Computed values

KTlO$_2$ [No. 166], face: (0 0 1) by r²SCAN, with faces that PET-OMat relaxed and DFT didn't -> formation energy of a 5 nm particle, from slabs that a learned potential alone relaxed -1.140 eV per atom